K3AuO (Pm-3m), oxygen-site nitrogen, 1 of 7 replaced | SevenNet-0 (machine-learned potential) | energy of substitution: 4.82 eV
HfZrN2 (P-3m1), Bi substituting for Zr, 1 in 8 | LDA | energy of substitution: 7.13 eV
GeSiO4 (C222_1), oxygen-site nitrogen (site 1 of 2), 1 of 16 replaced | SevenNet-l3i5 (machine-learned potential) | energy of substitution: 4.99 eV
Pt4SSe7, platinum-site vanadium (site 1 of 3) in a sheet, 1 of 8 replaced | r2SCAN+rVV10 (remark: doubtful: it includes the strain energy of another functional's geometry) | energy of substitution: -0.92 eV
2H-ZnS, sulfur-site phosphorus, 1 of 18 replaced | MACE-MPA-0 (machine-learned potential) | energy of substitution: 1.60 eV
MoSi2-type FeAl2, aluminum-site zinc, 1 of 18 replaced | PET-OMat-S (machine-learned potential) | energy of substitution: 0.70 eV
SiGe5C6 (P31m), carbon-site boron (site 2 of 3), 1 of 18 replaced | PBEsol | energy of substitution: 0.90 eV
SnSi3 (R3m), silicon-site arsenic (next to 3 Si and 1 Sn), +3% biaxial strain in the (0001) plane (cubic {111}), 1 in 21 substituted | PBEsol | energy of substitution: 0.13 eV
C15 CaAl2, aluminum-site indium, 1 of 16 replaced | PET-MAD-S 1.6 (machine-learned potential) | energy of substitution: -0.11 eV
cubic BaSnO3 (Pm-3m), barium-site thallium, 1 of 8 replaced | r²SCAN (remark: doubtful: it includes the strain energy of another functional's geometry) | energy of substitution: 6.62 eV
WO3 (P4/nmm), tungsten-site tantalum, 1 of 8 replaced | PET-OMAD-S (machine-learned potential) | energy of substitution: -0.93 eV
Li3Mg3Ag2 (Amm2), Sn substituting for Li (site 1 of 2), 1 in 12 | r²SCAN (remark: doubtful: it includes the strain energy of another functional's geometry) | energy of substitution: -0.38 eV
CuMnO2 (P-1), copper-site lithium, 1 of 8 replaced | WC (remark: doubtful: it includes the strain energy of another functional's geometry) | energy of substitution: -2.11 eV
PbS2 (I4/mcm), sulfur-site phosphorus, 1 of 16 replaced | PET-OMAD-S (machine-learned potential) | energy of substitution: 0.70 eV
Ni3Al2 (P4/mmm), nickel-site palladium (next to 4 Al and 10 Ni), 1 of 24 replaced | MACE-MPA-0 (machine-learned potential) | energy of substitution: -0.12 eV
TaWS4 (P-6m2), sulfur-site iodine (next to 3 Ta), 1 of 16 replaced | PBE+D3(BJ) | energy of substitution: 0.64 eV
proustite (Ag3AsS3), arsenic-site lead, 1 of 4 replaced | PBE+D3 (remark: doubtful: it includes the strain energy of another functional's geometry) | energy of substitution: -0.02 eV
HfTa2C3 (C2/m), tantalum-site zirconium, 1 of 10 replaced | PET-MAD-S 1.6 (machine-learned potential) | energy of substitution: -0.73 eV
Pb4CdSnTe6 (P-3m1), In substituting for Pb (site 2 of 2), 1 in 12 | LDA (remark: doubtful: it includes the strain energy of another functional's geometry) | energy of substitution: 0.31 eV
In3GaO6 (R3), indium-site zinc (site 3 of 3), 1 of 12 replaced | MACE-MPA-0 (machine-learned potential) | energy of substitution: 1.28 eV
InAlN2 (Cm), Si substituting for N (next to 3 Al and 1 In), under +1% of biaxial strain in the (10-10) plane (on the ordered crystal's own axes), 1 in 16 | SevenNet-l3i5 (machine-learned potential) | energy of substitution: 3.74 eV
MgZn2O3 (P6_3mc), zinc-site iron (site 1 of 2), 1 of 12 replaced | PBEsol | energy of substitution: 1.50 eV
Cs2AgAlCl6 (Fm-3m), Ge substituting for Al, 1 in 4 | r2SCAN+D3(BJ)-ATM (remark: doubtful: it includes the strain energy of another functional's geometry) | energy of substitution: 3.57 eV
Mg4SnSiO8 (F-43m), magnesium-site cadmium, 1 of 8 replaced | PBE | energy of substitution: 4.10 eV
InAl2P2As (Imm2), indium-site cadmium, 1 of 5 replaced | PBEsol | energy of substitution: 0.84 eV
TaNbN2 (Cmc21), Mo substituting for Ta, 1 in 8 | r²SCAN | energy of substitution: 1.54 eV
ZrSiC2 (P63mc), La substituting for Zr, 1 in 8 | PET-OMat-S (machine-learned potential) | energy of substitution: 2.54 eV
Nb (Im-3m), V substituting for Nb, 1 in 32 | PET-OMat-S (machine-learned potential) | energy of substitution: 0.28 eV
SnPtSe4 (P-3m1), P substituting for Se (next to 3 Pt), 1 in 16 | PBE+D3(BJ) | energy of substitution: 0.50 eV
KH2PO3Te (Cm), phosphorus-site germanium, 1 of 4 replaced | SevenNet-l3i5 (machine-learned potential) | energy of substitution: 0.71 eV
Zr3CN2 (I4/mmm), nitrogen-site chlorine, 1 of 10 replaced | LAK (remark: doubtful: it includes the strain energy of another functional's geometry) | energy of substitution: 3.37 eV
Al2Cu (P-3m1), copper-site cobalt, 1 of 9 replaced | PBEsol | energy of substitution: -0.32 eV